{"compound": "Y3FeGe3", "space_group": "C2/m", "method": "r2SCAN", "largest atomic moment [μB]": 2.59, "magnetisation [T]": 0.00, "size of the spin polarisation at Fermi level [%]": 0.00, "lead of parallel spins over the best other order [meV per magnetic atom]": -91}
{"compound": "BiCr₈O₄₈Sc₇Te₈", "space_group": "P-1, No. 2", "method": "r2SCAN+U", "largest atomic moment [μB]": 2.41, "magnetisation [T]": 0.00, "lead of parallel spins over the best other order [meV per magnetic atom]": -6}
{"compound": "FeHf₁₅Ir₁₆La₈", "space_group": "P-4m2, No. 115", "method": "PBEsol", "remark": "the magnetic order is undecided", "largest atomic moment [μB]": 2.49, "magnetisation [T]": 0.02, "size of the spin polarisation at Fermi level [%]": 1, "lead of parallel spins over the best other order [meV per magnetic atom]": 1}
{"compound": "murchisite (Cr₅S₆)", "space_group": "P-31c, No. 163", "method": "r2SCAN", "largest atomic moment [μB]": 3.41, "magnetisation [T]": 0.22, "size of the spin polarisation at Fermi level [%]": 13, "lead of parallel spins over the best other order [meV per magnetic atom]": -34, "lab value": "ordered moment = 2.98 μB (for Cr, 4.2 K, Cr I site), saturation moment per atom = 0.05 μB (ordered NiAs type, maximum value, in ferrimagnetic state above 158 K)"}
{"compound": "AgCa₁₁O₁₆Sr₄", "space_group": "I4/mmm, No. 139", "method": "r2SCAN", "largest atomic moment [μB]": 0.32, "magnetisation [T]": 0.00, "lead of parallel spins over the best other order [meV per magnetic atom]": -2}
{"compound": "MnO₄Tl₃", "space_group": "P6₃, No. 173", "method": "r2SCAN+U", "largest atomic moment [μB]": 1.56, "magnetisation [T]": 0.14, "lead of parallel spins over the best other order [meV per magnetic atom]": 1}
{"compound": "MoRuP", "space_group": "Pnma", "method": "r2SCAN", "largest atomic moment [μB]": 0.49, "magnetisation [T]": 0.00, "size of the spin polarisation at Fermi level [%]": 0.00, "lead of parallel spins over the best other order [meV per magnetic atom]": -8}
{"compound": "La5Ge3", "space_group": "P63/mcm", "method": "r2SCAN", "largest atomic moment [μB]": 0.25, "magnetisation [T]": 0.12, "size of the spin polarisation at Fermi level [%]": 39, "lead of parallel spins over the best other order [meV per magnetic atom]": 9}
{"compound": "MnPt₄Zn₃", "space_group": "P4/mmm, No. 123", "method": "r2SCAN", "largest atomic moment [μB]": 4.07, "magnetisation [T]": 0.47, "size of the spin polarisation at Fermi level [%]": 8, "lead of parallel spins over the best other order [meV per magnetic atom]": 28}
{"compound": "Sr4Ni", "space_group": "Cmcm", "method": "r2SCAN+rVV10", "largest atomic moment [μB]": 0.35, "magnetisation [T]": 0.00, "size of the spin polarisation at Fermi level [%]": 0.00, "lead of parallel spins over the best other order [meV per magnetic atom]": -15}
{"compound": "Li₆O₇V₂", "space_group": "C2/c, No. 15", "method": "r2SCAN+rVV10", "largest atomic moment [μB]": 0.76, "magnetisation [T]": 0.18, "lead of parallel spins over the best other order [meV per magnetic atom]": 2}
{"compound": "Co₂Ge₂U", "space_group": "C2/m, No. 12", "method": "r2SCAN", "largest atomic moment [μB]": 2.04, "magnetisation [T]": 0.00, "size of the spin polarisation at Fermi level [%]": 0.00}
{"compound": "IrNi₂", "space_group": "Immm, No. 71", "method": "r2SCAN+rVV10", "largest atomic moment [μB]": 0.85, "magnetisation [T]": 0.78, "size of the spin polarisation at Fermi level [%]": 20, "lead of parallel spins over the best other order [meV per magnetic atom]": 52}
{"compound": "Fe₃Ga₂Mn", "space_group": "Cmmm, No. 65", "method": "r2SCAN", "largest atomic moment [μB]": 3.20, "magnetisation [T]": 1.63, "size of the spin polarisation at Fermi level [%]": 22, "lead of parallel spins over the best other order [meV per magnetic atom]": 31}
{"compound": "NNi₂V₄", "space_group": "Fd-3m, No. 227", "method": "r2SCAN", "largest atomic moment [μB]": 0.61, "magnetisation [T]": 0.00, "size of the spin polarisation at Fermi level [%]": 0.00, "lead of parallel spins over the best other order [meV per magnetic atom]": -9}
{"compound": "LaMnO₆Sb", "space_group": "P312, No. 149", "method": "r2SCAN", "largest atomic moment [μB]": 2.52, "magnetisation [T]": 0.00, "lead of parallel spins over the best other order [meV per magnetic atom]": -3}
{"compound": "La₂Rh₄Sb₃Sn", "space_group": "P-4m2, No. 115", "method": "r2SCAN", "remark": "the magnetic order is undecided", "largest atomic moment [μB]": 0.38, "magnetisation [T]": 0.04, "size of the spin polarisation at Fermi level [%]": 9, "lead of parallel spins over the best other order [meV per magnetic atom]": 1}
{"compound": "Fe₇O₁₈Ti₅", "space_group": "P1, No. 1", "method": "r2SCAN", "remark": "the magnetic order is undecided", "largest atomic moment [μB]": 3.71, "magnetisation [T]": 0.75, "lead of parallel spins over the best other order [meV per magnetic atom]": -35}
{"compound": "wolframite-type MnMoO4", "space_group": "P2/c", "method": "r2SCAN+U", "largest atomic moment [μB]": 4.11, "magnetisation [T]": 0.00, "lead of parallel spins over the best other order [meV per magnetic atom]": -6}
{"compound": "FeLuO₄Zn", "space_group": "R3m, No. 160", "method": "HSE06", "largest atomic moment [μB]": 3.91, "magnetisation [T]": 0.00, "lead of parallel spins over the best other order [meV per magnetic atom]": -163}
{"compound": "Ge₂LaPdRh", "space_group": "I-4m2, No. 119", "method": "r2SCAN", "remark": "the magnetic order is undecided", "largest atomic moment [μB]": 0.28, "magnetisation [T]": 0.07, "size of the spin polarisation at Fermi level [%]": 17, "lead of parallel spins over the best other order [meV per magnetic atom]": 2}
{"compound": "Li₄Nb₂Ni₃O₁₆Sn₃", "space_group": "Cm, No. 8", "method": "r2SCAN+U", "largest atomic moment [μB]": 1.67, "magnetisation [T]": 0.00, "lead of parallel spins over the best other order [meV per magnetic atom]": -3}
{"compound": "Ni₄O₉Ta₂", "space_group": "P-3c1, No. 165", "method": "r2SCAN", "largest atomic moment [μB]": 1.63, "magnetisation [T]": 0.00, "lead of parallel spins over the best other order [meV per magnetic atom]": -13}
{"compound": "BaFe₄O₇", "space_group": "P6₃/m, No. 176", "method": "r2SCAN", "largest atomic moment [μB]": 3.80, "magnetisation [T]": 0.00, "lead of parallel spins over the best other order [meV per magnetic atom]": -411}